Q: What does r2SCAN give for rhombohedral Ta<sub>3</sub>Mo<sub>2</sub> (No. 166)?
A: The magnetic moment is 0.0 μB/atom.

Q: What does RPBE give for NbTc2As (Fm-3m) (remark: +2.08 eV on another face)?
A: The difference in energy of adsorption (H minus S) at the GGA-RPBE level is 2.34 eV.

Q: What does r²SCAN+rVV10 give for trigonal Sc<sub>6</sub>O (No. 162)?
A: The magnetic moment is 0.0 μB/atom.

Task: estimate the r²SCAN+rVV10 result for trigonal LuMgCuAs<sub>2</sub> (No. 156).
Answer: magnetic moment 0.0 μB/atom

Task: estimate the RPA, on RPBE's structures result for the (110) facet of chalcopyrite copper gallium ditelluride (No. 122) (sites: 1).
Answer: ΔE<sub>ads</sub> of CO at the RPA level -0.41 eV

Q: What does the study of adsorption in HSE06+D4 (starting from r²SCAN's structures) give for the (110) facet of tetragonal Ti<sub>2</sub>NbMo<sub>2</sub> (No. 139)?
A: The E<sub>ads</sub>(O) from HSE06+D4 is -2.871 eV.

Task: estimate the r²SCAN, against HSE06's band edges result for Co on the B site (Co<sub>B</sub>) in orthorhombic AgHg<sub>2</sub>BS<sub>4</sub> (No. 31).
Answer: donor ionization energy 1.14 eV, E<sub>A</sub> − E<sub>V</sub> 0.86 eV and ionisation energy of the defect's deepest level with respect to the closer band edge 0.78 eV

Q: What does r2SCAN give for the (101) surface of Sr2FeIrO6 (P-1)?
A: The surface energy σ is 1.3 J/m^2.

Q: What does HSE06 give for monoclinic C<sub>5</sub>H<sub>9</sub>ON (No. 14)?
A: The calculated direct gap E<sub>g</sub>^dir is 6.17 eV.

Task: estimate the r2SCAN result for the (100) facet of tetragonal lanthanum orthovanadate (remark: on (100), nearest to La and O).
Answer: ΔE‡_diss(H<sub>2</sub>*, r²SCAN) 1.76 eV, kinetic barrier to dissociative adsorption of H<sub>2</sub> gas with the r2SCAN meta-GGA 1.654 eV, r2SCAN energy of H<sub>2</sub> fragments coadsorbed on neighboring sites 1.39 eV and r2SCAN transition-state energy for H<sub>2</sub> dissociation 1.65 eV

Task: estimate the r2SCAN result for tetragonal TiNb<sub>4</sub>C<sub>4</sub> (No. 87).
Answer: crystallographic density D<sub>x</sub> 7.03 g/cm³, energy above the convex hull of competing phases 16 meV per atom, cohesive energy per atom 7.50 eV atom⁻¹ and density of states at the Fermi level 0.42 per eV per atom

Task: estimate the r²SCAN+rVV10 result for the (11-20) facet of rhombohedral Ca<sub>3</sub>Pd<sub>2</sub> (No. 148).
Answer: work function φ 2.7 eV

Q: What does r²SCAN+rVV10 give for monoclinic InIrO<sub>4</sub> (No. 14)?
A: The bulk modulus is 209 GPa.

Task: estimate the r2SCAN result for Ca2ZnSi3 (Fmmm).
Answer: ΔE<sub>f</sub> -0.5 eV atom⁻¹

Task: estimate the r²SCAN+U result for cubic NaGdCu<sub>6</sub>O<sub>8</sub> (No. 200).
Answer: bulk modulus 161 GPa

Q: What does r2SCAN give for indium orthovanadate-V?
A: The ΔE<sub>f</sub> is -2.2 eV atom⁻¹.

Q: What does r²SCAN+rVV10 give for 1T-TiS2 (P-3m1)?
A: The crystallographic density D<sub>x</sub> is 3.21 g/cm³, the energy above the convex hull of competing phases is -28 meV per atom and the cohesive energy per atom is 5.20 eV atom⁻¹.
Experimentally, it has a density of 3.22 g/cm³ (approximate) and a cohesive energy of 4.94 eV per atom (heats of formation).

Q: What does r2SCAN give for tetragonal MnSn<sub>2</sub>O<sub>6</sub> (No. 136)?
A: The volume per atom is 11 Å3/atom.

Task: estimate the HSE06 result for monoclinic Li<sub>2</sub>Cd<sub>3</sub>O<sub>4</sub> (No. 12).
Answer: calculated direct gap E<sub>g</sub>^dir 1.94 eV and calculated energy gap including spin-orbit interaction 1.59 eV

Task: estimate the r2SCAN result for orthorhombic V<sub>13</sub>Cr<sub>3</sub> (No. 38).
Answer: elongation of the equilibrium morphology 1.01, Wulff shape flatness 1.01, weighted surface energy γ̄ (Wulff shape) 2.861 J/m^2, formation energy at a particle size of 5 nm 0.313 eV atom⁻¹ and Wulff shape sphericity Ψ 0.96

Q: What does r²SCAN+U, at the ground state's structure give for rhombohedral Sr<sub>2</sub>Zr<sub>7</sub>O<sub>16</sub> (No. 148)?
A: The predicted Ce³⁺ 5d level position below the host CBM is 0.52 eV.

Q: What does HSEsol give for tetragonal PbMg<sub>8</sub>Be<sub>7</sub>Te<sub>16</sub> (No. 82)?
A: The calculated band-gap energy is 1.5 eV.

Q: What does r2SCAN give for tetragonal LaTi<sub>2</sub>Rh<sub>2</sub> (No. 139)?
A: The bulk modulus is 117 GPa.

Q: What does r2SCAN give for Ti4ZnN2 (P63/mmc)?
A: The ΔE<sub>f</sub> is -1.2 eV atom⁻¹.